Computed values

| compound | case | method | remark | result |
|---|---|---|---|---|
| Co(0001)/AlF3(11−20) interface | - | r²SCAN+rVV10 with HSE06 band edges | - | Schottky barrier Φ_n 2.00 eV |
| cubic CdTe(110) grown on tetragonal CdZnTe2(100) [zincblende (110)] | - | r²SCAN+rVV10 | - | work of separation 0.79 J m-2; d_min across the interface 2.64 Å; interface dipole energy -0.11 eV |
| GaAs(100) covered by AuPb3 | - | r²SCAN with HSE06 band edges | this method failed its lab check | Schottky barrier Φ_n 0.87 eV; Schottky barrier Φ_p 0.36 eV |
| cubic SiGe(110) covered by half-Heusler YPtSb(110) | - | r²SCAN+rVV10 with HSE06 band edges | - | barrier height for holes going from YPtSb to SiGe 0.30 eV; barrier height for electrons going from SiGe to YPtSb -0.07 eV |
| Te substituting for Si at the TiSi(010)/Si(110) interface | 1.59 × 10¹⁴ atoms per square centimeter | r2SCAN | the contact is strongly strained; an idealized interface; this method failed its lab check | interfacial segregation energy (Si bulk reference) -2.53 eV; ΔE_seg (TiSi bulk → interface) -2.85 eV; ΔE for impurity transfer (bulk Si → bulk TiSi) 0.32 eV |
| fcc Pt(100) grown on cubic TiC(100) | - | r²SCAN+rVV10 | - | work of separation 3.61 J m-2; minimum atom–atom distance between film and substrate 2.11 Å; work function difference (Pt minus TiC) 1.23 eV |
| rutile RuO2(100) grown on cubic HfO2(111) | - | r²SCAN+rVV10 | - | minimum atom–atom distance between film and substrate 1.89 Å; interface dipole potential 0.03 eV |
| zinc-blende AlSb(110) covered by monoclinic Cu2SnS3(010) | - | r²SCAN+rVV10 with HSE06 band edges | - | barrier height for holes going from Cu2SnS3 to AlSb 0.17 eV; barrier height for electrons going from AlSb to Cu2SnS3 -0.78 eV |
| rhombohedral InSe(0001) covered by hexagonal InGaO3(0001) | - | r²SCAN+rVV10 with HSE06 band edges | - | barrier height for holes going from InGaO3 to InSe -1.33 eV; barrier height for electrons going from InSe to InGaO3 0.84 eV |
| Si(111) covered by Zr5Si3, with interfacial Au | - | r2SCAN | - | interfacial energy per unit area (γ_int) 0.79 J m-2 |
| hexagonal HfB2(11-20) grown on CaFe2O4-type SrIn2O4(100) | - | r²SCAN+rVV10 | - | minimum atom–atom distance between film and substrate 1.44 Å; interface dipole potential 0.51 eV |
| InSe(0001) [P-6m2] grown on β-BaB2O4(11-20) | - | r²SCAN+rVV10 | - | work of separation 0.29 J m-2; minimum atom–atom distance between film and substrate 2.96 Å; interface dipole potential 0.46 eV |
| cubic TiN(100) grown on rock-salt LaBi(100) | - | r²SCAN+rVV10 | - | work of separation 0.87 J m-2; minimum atom–atom distance between film and substrate 2.70 Å; work function difference (TiN minus LaBi) -1.00 eV |
| rhombohedral KNdS2(10-14) grown on trigonal CaMg2As2(10-11) | - | r²SCAN+rVV10 | - | work of separation 0.81 J m-2; minimum atom–atom distance between film and substrate 2.47 Å; interface dipole potential -0.53 eV |
| Ti(0001)/CoSi2(110) interface | - | r²SCAN+rVV10 | this method failed its lab check | work of separation 4.78 J m-2; work of adhesion W_ad (at most 2γ_metal) 4.78 J m-2; Young–Dupré contact angle 9 ° |
| P4/mmm CoPt(001) on P4/mmm BaNb7O9(001) | - | r²SCAN+rVV10 | - | work of separation 1.83 J m-2; minimum atom–atom distance between film and substrate 2.62 Å; work function difference (CoPt minus BaNb7O9) 2.19 eV |